{"formula": "GaAl2As3", "sg": "Imm2", "xc": "r2SCAN", "remark": "without LO-TO splitting", "top optical phonon [cm⁻¹]": 362}
{"formula": "Ga2AlN2P", "sg": "Imm2", "xc": "PBEsol", "energy of formation [eV per atom]": -0.56}